Calculated properties

compound	symmetry	case	functional	remark	result
Hf2 O5 Zn1	#63	-	r²SCAN	-	B0 167 GPa
Ba1 Ca1 Ge2 Ni3	#51	(001) slab, another termination, nonmagnetic calculation	r²SCAN	-	γ_surf 0.84 J/m^2
B2 Fe2 Si1	#127	-	r²SCAN	-	cell volume per atom 8.5 Å³/atom
TaO(PO4)	Cmcm	-	r²SCAN	-	net spin moment 0.00 Bohr magnetons per atom
IrPd4In5	Cmmm	-	r²SCAN	-	calculated bandgap energy 0.00 eV
Cd6 Ir1 La4 Sn6	#229	-	GGA-PBEsol	-	net spin moment 0.00 Bohr magnetons per atom
As2 Nb1 O10 V1	#85	(001) slab	r2SCAN+rVV10	-	ionisation energy I at the semilocal level 9.05 eV; semilocal EA 6.78 eV
Ir1 Ni3 Se8	#148	-	r²SCAN	-	cell volume per atom 18.1 Å³/atom
Be4 N4 W1	#156	gap: HSE06, wavelength: 589, thickness: 500	r2SCAN with independent particles and HSE06's gap, at long wavelengths	-	zero-frequency IPA refractive index n(0) 2.65; Δn(ω→0) in the IPA 0.331
Al13 C14 W1 Zr28	#174	-	r²SCAN	the magnetic order is undecided	maximum local moment m_max 0.12 Bohr magnetons; volume magnetization μ0M 0.01 T; absolute DOS spin polarization at EF 2 %
RbKCuP	P21/m	-	r2SCAN+rVV10	-	net spin moment 0.00 Bohr magnetons per atom
Ca1 Ge1 Hf2 O7	#63	-	HSEsol	-	calculated bandgap energy 6.07 eV
Ni3 P3 Pt5	#109	-	r²SCAN	-	E_f -0.39 eV per atom
C6 Na1	#191	-	r²SCAN	-	mass per unit volume 2.17 g/cm^3; energy relative to competing phases 15 meV atom⁻¹; energy of cohesion 6.67 eV per atom; density of states at the Fermi level 0.23 per eV per atom
BeSiAs2	Pmc21	-	r2SCAN+rVV10	-	E_f -0.28 eV per atom
La2 O1 Te2	#14	-	r²SCAN	-	net spin moment 0.00 Bohr magnetons per atom
Y7As3Se6	P-31m	-	r²SCAN	-	cell volume per atom 27.4 Å³/atom
LaI2Cl	Cmcm	compare: mixture	RPBE against the same mixture	-	RPBE energy relative to the mixture of competing phases 5 meV atom⁻¹
Bi4Ti9O18	P-1	-	r²SCAN	-	E_f -2.81 eV per atom
Bi2 La4 Ni1	#122	(301) slab, non-spin-polarized	GGA-PBEsol	-	γ_surf 0.85 J/m^2
Be1 F4 Sn1	#62	-	TASK	-	calculated Eg,dir^TASK − Eg,fund^TASK 0.00 eV
Mo4InB4	Pmmn	-	r²SCAN	-	mass per unit volume 8.39 g/cm^3; energy relative to competing phases 66 meV atom⁻¹; energy of cohesion 5.92 eV per atom; density of states at the Fermi level 0.41 per eV per atom
PmSmF6	P321	-	r²SCAN	-	B0 130 GPa
Co8(IO3F)(SO4)7	Cm	-	r2SCAN+U	-	mass per unit volume 4.07 g/cm^3; energy relative to competing phases 39 meV atom⁻¹
Li1 Mg1 Ni1 Zn3	#160	-	HSE	-	net spin moment 0.00 Bohr magnetons per atom
CoGa2Al	Cmcm	(010) surface	r²SCAN	-	work function φ 4.44 eV
Cs5 F3 O8 Sr2 Ta2	#166	-	PBE0	-	calculated bandgap energy 5.76 eV
Nb2VO6	P42/mnm	-	r²SCAN	-	cell volume per atom 11.4 Å³/atom
Bi1 H2 Li1 O4	#12	-	r2SCAN+rVV10	-	E_f -1.26 eV per atom
Ca4 Ge3 O12 Ti1	#148	ion: Cu, by: interstitial, directions: 1	r2SCAN (on a learned potential's structures, which DFT didn't relax again where its forces were small, with any size correction from that potential's own relaxations)	-	migration energy Em of Cu_i along the easiest route 2.08 eV
Ag2 Ca2 In1 O12 V3	#9	(010) slab	r²SCAN	-	γ_surf 0.64 J/m^2
Cs8 Ge1 Hf2 O35 Te1 Ti11 Zr2	#1	-	G0W0 with spin-orbit coupling	-	calculated bandgap energy 4.45 eV